Calculated properties

At the r2SCAN ΔSCF on r2SCAN+rVV10 geometries level, a surface Hf atom (bonded to 6 O, and to F of the adsorbate; 1.1 Å below the adsorbate-free surface's top heavy atom; Hf-O 1.97 to 2.62 Å, Hf-adsorbate F 2.16 Å) beside reacted hexafluorobutadiene (split into C4F4 (on Hf and O) and 2 × F (on Hf)) on clean monoclinic HfO2(001) surface (surface coverage 0.95 nm⁻²) (remark: its lab check passed, but had no case like this; the surface is metastable, as it has a lower form; other products may be lower; less sure for a transition metal in a compound) shows a Hf 4f7/2 core-level shift with respect to the substrate line of -0.29 eV, a Hf 4f7/2 core-level shift excluding final-state screening, relative to the same line of the substrate of -0.48 eV and a core-hole screening contribution to the Hf 4f7/2 BE shift relative to the substrate signal of 0.19 eV.
At the HSE06 on r2SCAN geometries level, an In atom (neighbours O at 2.05, 2.11, 2.13 and 2.22 Å; nearest metal Ga at 3.11 Å; 2.06 Å from the defect) at an O vacancy with one H 2.4 Å away (charge 0; as H on metal; the missing O was bonded to 2 In, 1 Ga and 1 Zn; the metals nearest to the vacant site are In at 2.0 Å, In at 2.1 Å, Ga at 2.2 Å, Zn at 2.5 Å and Zn at 3.6 Å) in amorphous phase of In-Ga-Zn-O with 1:3:2 cation stoichiometry (remark: not checked against measurements; a learned potential made the glass; this method's Ga and In couplings were 30 to 70% too small in two measured radicals; the isotropic part lacks core polarization; this form is never the stable one in HSE06) shows a ¹¹⁵In hyperfine tensor average (A_xx + A_yy + A_zz)/3 of 762 MHz, a principal value of A(¹¹⁵In) with the smallest magnitude of 734 MHz, a principal hyperfine parameter A_ii of ¹¹⁵In (second largest in magnitude) of 736 MHz and a principal value of A(¹¹⁵In) with the largest magnitude of 817 MHz.
At the DFT-r2SCAN level, the F–F complex, with each F sitting off-centre in its own Ru vacancy, in ruthenium (space group P6_3/mmc) (96-site supercell, 3.73 Å apart, on lattice sites 3.79 Å apart, sharing no host neighbours, each F beside 3 Ru) shows a relaxation volume change ΔV_rel on pairing of 0.0 Å^3, a greatest distance moved by a host atom of 0.08 angstrom, a Bader charge on F of -0.68 e, a minimum F–Ru separation (smallest of its 2 different values) of 2.12 angstrom, a nearest-neighbor F–Ru distance (larger of 2 distinct values) of 2.16 angstrom and a F displacement from the ideal lattice site (smaller of 2 distinct values) of 0.72 angstrom.
At the PBEsol ΔSCF on r2SCAN geometries level, lanthanum on the hafnium site complexed with a hydrogen interstitial (La_Hf–H_i) in HfO4Si (space group I4_1/amd, no. 141) (charge 0, atom: Si with 4 O at 1.58 to 1.70 Å, 2.2 Å from the defect) (remark: such values missed their lab check; the frozen core may make Si's shifts 10 to 20% too large) shows a change in silicon 2p binding energy from its perfect-crystal value of 0.42 eV.
At the r2SCAN+rVV10 level, the reaction O-H* + AlMe2Cl → O-AlMe2* + HCl (first ligand exchange) on α-cristobalite SiO2(101) with 4.9 single silanols per nm² (1.63 nm² cell) shows a ΔZPE‡ relative to the adsorbed pre-reaction complex of -0.02 eV, a zero-point energy correction to the transition-state energy relative to the separated reactants of 0.05 eV, a ZPE correction to the pre-reaction adsorption energy of 0.08 eV and a ΔZPVE from isolated reactants to isolated products of -0.06 eV.
At the DD-PBE0 on r2SCAN geometries level, an extra Mg atom in amorphous Zn2SiO4 (charge +2, mean over cells) (remark: not checked against measurements; a learned potential made the glass) shows a barrier to diffuse 10 Å from its lowest-energy site of 2.07 eV.
At the DFT-HSE06 level, hafnium on the silicon site complexed with hafnium on the silicon site (HfSi–HfSi) in β-N4Si3 (charge -1, spin 1/2, about C1 symmetry, nucleus: Hf with 5 N at 1.98 to 2.79 Å, part of the defect and with the most spin, mean of 2 alike) (remark: hardly checked against measurements for such a metal; the orbital term is left out, and may be large; the isotropic part lacks core polarization) shows a principal component of A(¹⁷⁷Hf) with the smallest absolute value of 16.2 MHz, a hafnium-177 hyperfine interaction tensor eigenvalue with the middle absolute value of 24.7 MHz and a largest-magnitude principal value of the ¹⁷⁷Hf hyperfine tensor of 69.4 MHz.
According to PBEsol on r2SCAN geometries, vacancy-mediated migration of calcium in B2Zr (space group P6/mmm, no. 191) (substitutional on the Zr site, paired with a Zr vacancy, chemical potentials limited by the elemental phases or spontaneous vacancy formation, competing compounds neglected) (remark: the same calculation in r2SCAN missed its lab check; may not be converged with the cell's size; diffusion in real samples may be far faster) has an activation energy of diffusion with equilibrium vacancies, Zr-rich of 11.81 eV and an activation energy of diffusion with equilibrium vacancies, B-rich of 8.56 eV.
At the DFT-PBEsol level, polar orthorhombic (Pca21) Hf0.5Zr0.5O2 with Sr on 3.12% of the cation sites and compensating vacancies on 1.56% of the O sites (film constrained in plane to the (111) net of the polar phase, biaxially strained by -2%, own lowest-energy orientation, alloy modeled by one Zr16Hf15SrO63 SQS) (remark: not checked against measurements) shows an energy difference from the polar Pca2_1 film, E − E_film(Pca2_1) of 0.0 meV per formula unit.
At the CCSD(T)//ωB97X-D3(BJ) level, the gas-phase protolysis TaBr5 + PH3 → Ta(PH2)Br4 + HBr (remark: the same calculation in ωB97M-V missed its lab check on activation energies; its basis overbinds saddles with such heavy atoms, so the barrier is probably too low) shows an activation enthalpy ΔH‡ at 298 K for the singlet pathway from isolated reactants of 80.7 kJ/mol.
At the ωB97M-V//ωB97X-D3(BJ) level, the gas-phase dissociative electron attachment e⁻ + RhCp(CO)(thf) → Rh(CO)(thf)⁻ + Cp (thf: tetrahydrofuran) (remark: not checked against measurements) shows a 0 K thermochemical threshold energy of 2.28 eV.
At the binary-encounter-Bethe (BEB) theory on Hartree-Fock orbitals with an ωB97M-V threshold level, gaseous CrO2Et2 (name: diethyldioxochromium) (remark: not checked against measurements; its ionization threshold is unsure) shows a Maxwellian electron-impact ionization rate coefficient at T_e = 2 eV of 1.7e-16 m³/s, a Maxwellian electron-impact ionization rate coefficient at T_e = 3 eV of 1.8e-15 m³/s, a Maxwellian electron-impact ionization rate coefficient at T_e = 5 eV of 1.5e-14 m³/s and a Maxwellian electron-impact ionization rate coefficient at T_e = 10 eV of 9.1e-14 m³/s.
At the DLPNO-CCSD(T)/CBS//B3LYP-D4 plus ωB97M-V/SMD solvation level, the aqueous cleavage of the Si-O bond of SiH2(OSiH3)-OSiH3 (a cluster model of hydrogen silsesquioxane) by F⁻ (3 further explicit waters, etchant at 1 mol/L, associative path) (remark: this method missed its lab check) shows a Gibbs free energy of the reactant complex relative to the separated reactants at 25 °C of 31.0 kJ/mol, a G(adduct intermediate) − G(separated reactants) at 25 °C of 29.0 kJ/mol and a ΔG(separated reactants → product complex) at 25 °C of 38.0 kJ/mol.
According to DFT-r2SCAN, iron on the gallium site complexed with a hydrogen interstitial (Fe_Ga–H_i) in β-Ga2O3 (space group C2/m, no. 12) (Ga site, CN = 6 (O), d_avg = 2.00 Å, M = 5 μB (q = +1), 4 μB (q = 0), metastable at q = +1) (remark: this method missed its lab check) has a (+/0) thermodynamic transition level above the valence band edge of 2.51 eV and a (+/0) thermodynamic transition level below the conduction band edge of 0.51 eV.
According to PBEsol on r2SCAN geometries, one impact of a neutral 25 eV Ar atom on Si(111), with one H on each top Si atom, after 5.2 exchanges per nm² of H for Cl (incident along the normal, aimed at a point 0.1 Å from the highest Si atom, on a line that passes 0.10 Å from H 1.5 Å above the top and 0.10 Å from Si at the top, slab at 0 K, at the moment of the greatest force on the projectile) (remark: not checked against measurements; one trajectory, not a mean) has a potential energy relative to the slab at rest and the projectile at infinity of 7.03 eV.
At the ωB97X-D3(BJ) level, an intermediate of the gas-phase ligand exchange Rh(EtCp)(cod) + AlH3 → RhH(cod) + AlH2(EtCp) (singlet, with both the old and the new bonds; cod: 1,5-cyclooctadiene) shows a ΔS(298 K, 1 bar) relative to separated reactants of -147.9 J/(mol K), a Rh–Al distance for the extra bond between the two reactants of 2.61 angstrom, a Rh-Al Mayer bond order (extra bond between the reactants) of 0.41 and a sum of Hirshfeld charges on the atoms of the first reactant of 0.20 e.